Relaxed structures from a DFT study of these cases, among others:
- the reaction O(surface) + 2 HF(g) → 2 F(surface) + H2O(g) on α-cristobalite SiO2(101) with 4.9 F per nm², after replacing 0.6 O per nm² by 2 F each
- the reaction O(surface) + F2(g) → 2 F(surface) + 1/2 O2(g) on α-cristobalite SiO2(101) with 4.9 F per nm², after replacing 0.6 O per nm² by 2 F each
- the removal of one surface atom as SiF4(g) on α-cristobalite SiO2(101) with 4.9 F per nm², after replacing 0.6 O per nm² by 2 F each
- the reaction O(surface) + 2 HF(g) → 2 F(surface) + H2O(g) on α-cristobalite SiO2(101) with 4.9 F per nm², after replacing 1.2 O per nm² by 2 F each
- the reaction O(surface) + F2(g) → 2 F(surface) + 1/2 O2(g) on α-cristobalite SiO2(101) with 4.9 F per nm², after replacing 1.2 O per nm² by 2 F each
- the removal of one surface atom as SiF4(g) on α-cristobalite SiO2(101) with 4.9 F per nm², after replacing 1.2 O per nm² by 2 F each
- the reaction O(surface) + 2 HF(g) → 2 F(surface) + H2O(g) on α-cristobalite SiO2(101) with 4.9 F per nm², after replacing 1.8 O per nm² by 2 F each
- the reaction O(surface) + F2(g) → 2 F(surface) + 1/2 O2(g) on α-cristobalite SiO2(101) with 4.9 F per nm², after replacing 1.8 O per nm² by 2 F each

They can include metastable forms and reference structures, such as a clean host or a free molecule. Learned potentials proposed many of the starting structures, and made any amorphous part.

The surface at one coverage (F10H8O55Si32), relaxed in r2SCAN+rVV10 with the first 40 atoms held:
105
Lattice="12.8567 0 0 -2.0524 12.6918 0 0 0 28" pbc="T T F"
H 7.08 2.814 2
H 3.353 5.987 2
H -0.375 9.16 2
H 8.755 12.333 2
H 1.73 0.184 2.474
H 10.859 3.357 2.474
H 7.132 6.53 2.474
H 3.405 9.703 2.474
O 5.86 1.102 3.332
O 2.133 4.275 3.332
O 11.262 7.448 3.332
O 7.535 10.621 3.332
Si 6.589 2.542 3.355
Si 2.862 5.715 3.355
Si -0.866 8.888 3.355
Si 8.264 12.061 3.355
Si 2.254 0.295 3.843
O 9.267 0.518 3.773
Si 11.383 3.467 3.843
O 5.539 3.691 3.773
Si 7.656 6.64 3.843
O 1.812 6.864 3.773
Si 3.929 9.813 3.843
O 10.941 10.037 3.773
O 0 2.816 3.898
O 9.129 5.989 3.898
O 5.402 9.162 3.898
O 1.675 12.335 3.898
Si 5.232 0.017 4.345
O 2.383 1.84 4.29
Si 1.505 3.19 4.345
O 11.512 5.013 4.29
Si 10.634 6.363 4.345
O 7.785 8.186 4.29
Si 6.907 9.536 4.345
O 4.058 11.358 4.29
O 7.806 2.577 4.414
O 4.078 5.75 4.414
O 0.351 8.923 4.414
O 9.481 12.096 4.414
Si 9.105 1.72 4.845
Si 5.375 4.89 4.848
Si 1.65 8.065 4.845
Si 10.779 11.238 4.846
O 10.409 2.674 4.865
O 6.679 5.846 4.864
O 2.952 9.022 4.865
O -0.773 12.192 4.865
O 5.269 0.636 5.836
O 1.541 3.816 5.833
O 10.658 6.996 5.832
O 6.925 10.171 5.832
O 8.913 1.132 6.334
O 5.168 4.295 6.332
O 1.45 7.47 6.33
O 10.576 10.651 6.333
Si 4.697 0.35 7.31
Si 0.969 3.6 7.324
O 9.283 5.33 7.3
Si 10.061 6.746 7.309
O 5.54 8.535 7.323
Si 6.339 9.94 7.317
O 1.909 11.61 7.34
O 0.279 2.143 7.388
F 3.616 1.456 7.619
O -0.138 4.737 7.646
O 9.034 7.93 7.688
O 5.328 11.139 7.7
Si 9.507 1.327 7.826
Si 5.756 4.496 7.824
Si 2.026 7.615 7.834
Si -1.693 10.815 7.832
O 10.982 0.681 7.925
O 7.21 3.805 7.936
O 3.497 6.953 7.933
O -0.226 10.147 7.921
O 9.638 2.889 8.21
O 5.936 6.07 8.162
O -1.542 12.367 8.243
Si 8.723 4.206 8.309
Si 5.008 7.375 8.306
O 2.171 9.166 8.258
Si 1.287 10.504 8.336
O 5.874 0.464 8.396
Si 12.499 1.023 8.35
O 2.152 3.77 8.392
O 11.254 6.762 8.397
O 7.543 9.951 8.391
O 8.498 0.581 8.837
Si -0.289 5.903 8.757
O 1.012 6.846 8.816
Si 8.86 9.108 8.78
O 10.156 10.059 8.833
Si 5.15 12.322 8.788
O 4.766 3.792 8.871
Si 3.297 3.685 9.502
F 12.535 1.555 9.828
F 8.795 4.775 9.772
F 5.08 7.908 9.782
F 1.337 11.075 9.798
F -0.472 5.255 10.172
F 8.661 8.486 10.203
F 4.95 11.706 10.213
F 3.18 2.349 10.307
F 3.095 4.877 10.502

The surface at one coverage (F12H8O54Si32), relaxed in r2SCAN+rVV10 with the first 40 atoms held:
106
Lattice="12.8567 0 0 -2.0524 12.6918 0 0 0 28" pbc="T T F"
H 7.08 2.814 2
H 3.353 5.987 2
H -0.375 9.16 2
H 8.755 12.333 2
H 1.73 0.184 2.474
H 10.859 3.357 2.474
H 7.132 6.53 2.474
H 3.405 9.703 2.474
O 5.86 1.102 3.332
O 2.133 4.275 3.332
O 11.262 7.448 3.332
O 7.535 10.621 3.332
Si 6.589 2.542 3.355
Si 2.862 5.715 3.355
Si -0.866 8.888 3.355
Si 8.264 12.061 3.355
Si 2.254 0.295 3.843
O 9.267 0.518 3.773
Si 11.383 3.467 3.843
O 5.539 3.691 3.773
Si 7.656 6.64 3.843
O 1.812 6.864 3.773
Si 3.929 9.813 3.843
O 10.941 10.037 3.773
O 0 2.816 3.898
O 9.129 5.989 3.898
O 5.402 9.162 3.898
O 1.675 12.335 3.898
Si 5.232 0.017 4.345
O 2.383 1.84 4.29
Si 1.505 3.19 4.345
O 11.512 5.013 4.29
Si 10.634 6.363 4.345
O 7.785 8.186 4.29
Si 6.907 9.536 4.345
O 4.058 11.358 4.29
O 7.806 2.577 4.414
O 4.078 5.75 4.414
O 0.351 8.923 4.414
O 9.481 12.096 4.414
Si 9.105 1.72 4.846
Si 5.376 4.891 4.849
Si 1.648 8.063 4.847
Si 10.779 11.238 4.846
O 10.411 2.673 4.865
O 6.68 5.846 4.863
O 2.95 9.021 4.864
O -0.774 12.194 4.865
O 5.258 0.64 5.834
O 1.558 3.801 5.836
O 10.66 6.985 5.836
O 6.915 10.178 5.829
O 8.911 1.142 6.338
O 5.178 4.303 6.336
O 1.44 7.468 6.33
O 10.579 10.655 6.335
Si 4.654 0.415 7.306
Si 0.926 3.632 7.302
Si 10.037 6.802 7.311
O 5.447 8.597 7.305
Si 6.286 9.978 7.301
F -0.258 4.675 7.413
O 9.274 5.381 7.37
O 1.801 11.711 7.361
O 0.29 2.167 7.467
F 3.618 1.574 7.579
O 8.97 7.987 7.594
O 5.296 11.203 7.655
Si 9.479 1.361 7.838
Si 5.718 4.561 7.839
Si 1.986 7.67 7.836
Si -1.732 10.824 7.848
O 10.958 0.729 7.958
O 7.168 3.877 8.021
O 3.442 6.987 7.985
O -0.266 10.154 7.979
O 5.9 6.143 8.13
O 9.591 2.923 8.214
O 2.163 9.242 8.181
Si 4.958 7.434 8.305
Si 1.251 10.554 8.342
O -1.58 12.377 8.257
O 5.828 0.503 8.399
Si 12.477 1.038 8.399
O 2.022 3.989 8.404
Si 8.699 4.251 8.363
O 11.191 6.932 8.417
O 7.469 9.967 8.4
Si 8.797 9.117 8.737
O 8.457 0.618 8.84
O 0.962 6.964 8.845
O 10.086 10.077 8.822
Si 5.11 12.359 8.77
O 4.663 3.915 8.864
Si 3.191 3.848 9.493
Si -0.491 6.764 9.487
F 8.803 4.786 9.837
F 5.071 7.968 9.778
F 1.344 11.079 9.818
F 12.511 1.534 9.888
F 8.62 8.431 10.134
F -0.557 5.347 10.154
F 4.911 11.71 10.181
F 3.031 2.495 10.264
F 3.03 5.022 10.52
F -0.698 7.843 10.604

The surface at one coverage (F14H8O53Si32), relaxed in r2SCAN+rVV10 with the first 40 atoms held:
107
Lattice="12.8567 0 0 -2.0524 12.6918 0 0 0 28" pbc="T T F"
H 7.08 2.814 2
H 3.353 5.987 2
H -0.375 9.16 2
H 8.755 12.333 2
H 1.73 0.184 2.474
H 10.859 3.357 2.474
H 7.132 6.53 2.474
H 3.405 9.703 2.474
O 5.86 1.102 3.332
O 2.133 4.275 3.332
O 11.262 7.448 3.332
O 7.535 10.621 3.332
Si 6.589 2.542 3.355
Si 2.862 5.715 3.355
Si -0.866 8.888 3.355
Si 8.264 12.061 3.355
Si 2.254 0.295 3.843
O 9.267 0.518 3.773
Si 11.383 3.467 3.843
O 5.539 3.691 3.773
Si 7.656 6.64 3.843
O 1.812 6.864 3.773
Si 3.929 9.813 3.843
O 10.941 10.037 3.773
O 0 2.816 3.898
O 9.129 5.989 3.898
O 5.402 9.162 3.898
O 1.675 12.335 3.898
Si 5.232 0.017 4.345
O 2.383 1.84 4.29
Si 1.505 3.19 4.345
O 11.512 5.013 4.29
Si 10.634 6.363 4.345
O 7.785 8.186 4.29
Si 6.907 9.536 4.345
O 4.058 11.358 4.29
O 7.806 2.577 4.414
O 4.078 5.75 4.414
O 0.351 8.923 4.414
O 9.481 12.096 4.414
Si 9.102 1.717 4.847
Si 5.375 4.893 4.843
Si 10.776 11.237 4.842
O 10.407 2.672 4.866
O 6.683 5.841 4.866
Si 1.65 8.064 4.851
O 2.953 9.02 4.862
O -0.777 12.193 4.862
O 5.263 0.698 5.811
O 1.54 3.797 5.839
O 6.94 10.171 5.83
O 10.697 6.943 5.855
O 8.895 1.095 6.318
O 5.137 4.317 6.33
O 1.475 7.482 6.346
O 10.56 10.632 6.319
O 1.763 11.788 7.237
Si 4.639 0.482 7.281
Si 0.887 3.624 7.297
Si 6.361 9.967 7.319
O -0.01 2.287 7.358
Si 10.216 6.851 7.385
O 5.668 8.513 7.387
F -0.053 4.87 7.517
F 8.932 7.768 7.495
O 5.247 11.102 7.632
O 3.635 1.69 7.655
Si 9.447 1.25 7.827
Si 5.668 4.502 7.841
O 9.787 5.357 7.789
Si 2.066 7.764 7.826
Si -1.697 10.899 7.793
F 7.048 3.751 7.942
O -0.239 10.215 7.899
O 10.915 0.573 7.951
O 3.517 7.076 7.981
O 2.227 9.354 8.088
O -1.508 12.488 8.056
O 9.57 2.798 8.2
O 5.908 6.042 8.221
Si 1.274 10.639 8.249
Si 12.417 1.046 8.299
O 5.818 0.443 8.381
O 2.031 3.623 8.422
Si 5.051 7.396 8.363
O 11.325 7.427 8.387
O 7.541 10.136 8.393
Si 5.071 12.262 8.746
O 8.43 0.503 8.82
Si 3.38 2.816 8.784
O 4.63 3.826 8.862
Si 9.81 4.201 8.903
O 1.053 7.145 8.914
O 10.158 10.253 8.863
Si -0.404 7.41 9.531
Si 8.699 10.046 9.488
F 11.211 4.125 9.606
F 1.381 11.194 9.715
F 12.522 1.491 9.799
F 5.137 7.915 9.844
F 8.748 4.503 10.011
F 3.199 2.143 10.185
F 8.664 8.655 10.211
F 4.865 11.606 10.154
F -0.413 8.792 10.276
F -0.711 6.33 10.615
F 8.447 11.161 10.56

The surface at one coverage (F14H8O53Si32), relaxed in r2SCAN+rVV10 with the first 40 atoms held:
107
Lattice="12.8567 0 0 -2.0524 12.6918 0 0 0 28" pbc="T T F"
H 7.08 2.814 2
H 3.353 5.987 2
H -0.375 9.16 2
H 8.755 12.333 2
H 1.73 0.184 2.474
H 10.859 3.357 2.474
H 7.132 6.53 2.474
H 3.405 9.703 2.474
O 5.86 1.102 3.332
O 2.133 4.275 3.332
O 11.262 7.448 3.332
O 7.535 10.621 3.332
Si 6.589 2.542 3.355
Si 2.862 5.715 3.355
Si -0.866 8.888 3.355
Si 8.264 12.061 3.355
Si 2.254 0.295 3.843
O 9.267 0.518 3.773
Si 11.383 3.467 3.843
O 5.539 3.691 3.773
Si 7.656 6.64 3.843
O 1.812 6.864 3.773
Si 3.929 9.813 3.843
O 10.941 10.037 3.773
O 0 2.816 3.898
O 9.129 5.989 3.898
O 5.402 9.162 3.898
O 1.675 12.335 3.898
Si 5.232 0.017 4.345
O 2.383 1.84 4.29
Si 1.505 3.19 4.345
O 11.512 5.013 4.29
Si 10.634 6.363 4.345
O 7.785 8.186 4.29
Si 6.907 9.536 4.345
O 4.058 11.358 4.29
O 7.806 2.577 4.414
O 4.078 5.75 4.414
O 0.351 8.923 4.414
O 9.481 12.096 4.414
Si 9.106 1.72 4.847
Si 1.65 8.064 4.848
Si 10.777 11.236 4.85
O 10.41 2.675 4.866
Si 5.376 4.891 4.85
O 6.682 5.845 4.864
O 2.951 9.022 4.864
O -0.775 12.193 4.865
O 5.252 0.649 5.83
O 1.543 3.81 5.834
O 10.678 6.972 5.838
O 6.917 10.175 5.831
O 8.915 1.144 6.339
O 5.177 4.306 6.339
O 1.454 7.472 6.334
O 10.569 10.649 6.336
Si 4.613 0.473 7.294
Si 0.893 3.708 7.299
Si 10.01 6.853 7.292
Si 6.276 10.052 7.305
F -0.251 4.799 7.385
F 8.885 7.963 7.368
O 5.456 8.665 7.39
O 1.711 11.8 7.368
F 3.61 1.669 7.527
O 0.195 2.276 7.497
O 9.279 5.434 7.467
O 5.247 11.278 7.566
Si 9.452 1.381 7.849
Si 5.698 4.597 7.843
Si 1.966 7.742 7.844
Si 11.095 10.881 7.846
O 10.927 0.744 8.01
O 7.152 3.926 8.044
O -0.309 10.195 8.021
O 5.867 6.183 8.106
O 3.419 7.069 8.056
O 2.141 9.326 8.127
O 9.568 2.948 8.205
O -1.58 12.455 8.167
Si 1.211 10.618 8.344
O 5.776 0.545 8.402
Si 12.453 1.089 8.403
O 1.997 4.053 8.399
Si 8.683 4.273 8.411
O 11.102 7.165 8.414
Si 4.953 7.481 8.354
O 7.43 10.162 8.414
Si 5.063 12.39 8.729
O 8.405 0.654 8.835
O 0.893 7.093 8.846
O 4.638 3.964 8.871
O 10.059 10.197 8.858
Si 3.162 3.884 9.489
Si -0.573 6.965 9.479
Si 8.602 9.98 9.486
F 5.098 7.953 9.845
F 1.339 11.114 9.828
F 12.532 1.522 9.91
F 8.781 4.745 9.905
F 8.535 8.551 10.128
F 4.877 11.678 10.113
F 2.995 2.512 10.227
F -0.702 5.556 10.152
F 2.996 5.036 10.541
F -0.74 8.065 10.583
F 8.385 11.042 10.618

The surface at one coverage (F16H8O52Si32), relaxed in r2SCAN+rVV10 with the first 40 atoms held:
108
Lattice="12.8567 0 0 -2.0524 12.6918 0 0 0 28" pbc="T T F"
H 7.08 2.814 2
H 3.353 5.987 2
H -0.375 9.16 2
H 8.755 12.333 2
H 1.73 0.184 2.474
H 10.859 3.357 2.474
H 7.132 6.53 2.474
H 3.405 9.703 2.474
O 5.86 1.102 3.332
O 2.133 4.275 3.332
O 11.262 7.448 3.332
O 7.535 10.621 3.332
Si 6.589 2.542 3.355
Si 2.862 5.715 3.355
Si -0.866 8.888 3.355
Si 8.264 12.061 3.355
Si 2.254 0.295 3.843
O 9.267 0.518 3.773
Si 11.383 3.467 3.843
O 5.539 3.691 3.773
Si 7.656 6.64 3.843
O 1.812 6.864 3.773
Si 3.929 9.813 3.843
O 10.941 10.037 3.773
O 0 2.816 3.898
O 9.129 5.989 3.898
O 5.402 9.162 3.898
O 1.675 12.335 3.898
Si 5.232 0.017 4.345
O 2.383 1.84 4.29
Si 1.505 3.19 4.345
O 11.512 5.013 4.29
Si 10.634 6.363 4.345
O 7.785 8.186 4.29
Si 6.907 9.536 4.345
O 4.058 11.358 4.29
O 7.806 2.577 4.414
O 4.078 5.75 4.414
O 0.351 8.923 4.414
O 9.481 12.096 4.414
Si 9.104 1.718 4.849
Si 5.376 4.891 4.849
Si 1.649 8.064 4.849
Si 10.779 11.237 4.849
O 10.408 2.673 4.862
O 6.681 5.846 4.862
O 2.953 9.019 4.862
O -0.774 12.192 4.862
O 5.26 0.638 5.833
O 1.533 3.811 5.833
O 10.662 6.985 5.833
O 6.935 10.157 5.833
O 8.908 1.139 6.34
O 5.181 4.311 6.339
O 1.454 7.484 6.339
O 10.583 10.658 6.339
Si 4.557 0.607 7.276
F 3.479 1.765 7.301
Si 0.83 3.778 7.276
F -0.249 4.936 7.302
Si 9.96 6.95 7.276
F 8.879 8.105 7.304
Si 6.232 10.125 7.276
F 5.153 11.282 7.301
O 0.035 2.399 7.487
O 9.166 5.569 7.484
O 5.437 8.746 7.487
O 1.708 11.921 7.489
Si 9.376 1.464 7.853
Si 5.649 4.639 7.852
Si 1.922 7.813 7.852
Si 11.051 10.985 7.853
O 10.83 0.812 8.116
O 9.53 3.055 8.091
O 7.102 3.986 8.117
O 5.803 6.231 8.085
O 3.375 7.16 8.118
O 2.077 9.405 8.084
O -0.352 10.332 8.117
O -1.651 12.576 8.088
O 5.643 0.916 8.407
Si 12.372 1.185 8.406
O 1.916 4.087 8.407
Si 8.645 4.358 8.406
O 11.045 7.258 8.407
Si 4.918 7.532 8.406
O 7.318 10.434 8.407
Si 1.19 10.705 8.406
O 8.29 0.836 8.853
O 4.562 4.015 8.854
O 0.835 7.19 8.854
O 9.964 10.358 8.853
Si 6.821 0.652 9.464
Si 3.094 3.826 9.465
Si -0.633 6.999 9.465
Si 8.496 10.175 9.465
F 12.543 1.594 9.911
F 8.817 4.77 9.91
F 5.091 7.939 9.911
F 1.363 11.11 9.912
F 2.971 2.373 10.04
F -0.754 5.547 10.042
F 8.37 8.725 10.046
F 4.641 11.891 10.04
F 6.637 1.672 10.637
F 2.907 4.845 10.638
F -0.821 8.02 10.637
F 8.311 11.2 10.634

The surface at one coverage (F20H8O50Si32), relaxed in r2SCAN+rVV10 with the first 40 atoms held:
110
Lattice="12.8567 0 0 -2.0524 12.6918 0 0 0 28" pbc="T T F"
H 7.08 2.814 2
H 3.353 5.987 2
H -0.375 9.16 2
H 8.755 12.333 2
H 1.73 0.184 2.474
H 10.859 3.357 2.474
H 7.132 6.53 2.474
H 3.405 9.703 2.474
O 5.86 1.102 3.332
O 2.133 4.275 3.332
O 11.262 7.448 3.332
O 7.535 10.621 3.332
Si 6.589 2.542 3.355
Si 2.862 5.715 3.355
Si -0.866 8.888 3.355
Si 8.264 12.061 3.355
Si 2.254 0.295 3.843
O 9.267 0.518 3.773
Si 11.383 3.467 3.843
O 5.539 3.691 3.773
Si 7.656 6.64 3.843
O 1.812 6.864 3.773
Si 3.929 9.813 3.843
O 10.941 10.037 3.773
O 0 2.816 3.898
O 9.129 5.989 3.898
O 5.402 9.162 3.898
O 1.675 12.335 3.898
Si 5.232 0.017 4.345
O 2.383 1.84 4.29
Si 1.505 3.19 4.345
O 11.512 5.013 4.29
Si 10.634 6.363 4.345
O 7.785 8.186 4.29
Si 6.907 9.536 4.345
O 4.058 11.358 4.29
O 7.806 2.577 4.414
O 4.078 5.75 4.414
O 0.351 8.923 4.414
O 9.481 12.096 4.414
Si 9.104 1.717 4.847
Si 5.377 4.893 4.845
Si 1.648 8.066 4.844
Si 10.778 11.236 4.848
O 10.405 2.676 4.862
O 6.681 5.848 4.866
O 2.955 9.017 4.866
O -0.774 12.19 4.864
O 5.248 0.61 5.846
O 1.526 3.804 5.846
O 10.677 7.012 5.828
O 6.936 10.161 5.828
O 8.91 1.12 6.33
O 5.189 4.308 6.335
O 1.444 7.482 6.331
O 10.568 10.64 6.33
Si 0.733 3.66 7.241
Si 9.938 6.888 7.246
Si 4.587 0.431 7.305
O -0.004 2.226 7.292
F -0.388 4.772 7.275
F 8.75 7.934 7.272
Si 6.33 10.036 7.307
F 3.422 1.488 7.427
O 9.303 5.418 7.376
F 5.075 10.996 7.39
O 1.878 11.659 7.455
O 5.831 8.541 7.593
Si 9.429 1.349 7.843
Si 5.8 4.471 7.814
O 3.611 7.126 7.792
Si 2.096 7.659 7.792
Si -1.755 10.889 7.835
O 7.269 3.819 7.915
O -0.3 10.223 8.008
O 10.861 0.628 8.055
O 9.683 2.922 8.144
O -1.594 12.469 8.14
Si 12.389 1.075 8.318
Si 8.774 4.231 8.32
O 5.909 6.009 8.273
O 2.075 9.182 8.295
O 5.689 0.746 8.418
O 10.932 7.261 8.444
Si 5.077 7.378 8.407
Si 1.225 10.541 8.418
O 7.419 10.566 8.351
O 1.723 3.877 8.477
O 8.332 0.732 8.833
F 4.859 3.658 8.767
F 1.245 6.755 8.758
O 10.036 10.219 8.845
Si 6.874 0.575 9.479
Si 8.55 10.289 9.453
F 12.557 1.63 9.779
F 8.839 4.731 9.808
F 4.973 7.797 9.913
F 1.291 11.063 9.896
Si 2.203 3.835 10.006
Si 11.387 7.102 9.974
F -0.854 5.685 10.196
F 8.228 8.928 10.157
F 4.732 11.854 10.153
F 2.949 2.493 10.297
F 3.144 5.058 10.278
F -0.434 8.224 10.314
F 8.492 11.439 10.515
F 6.704 1.67 10.585
F 1.004 3.929 10.999
F 10.182 7.257 10.952
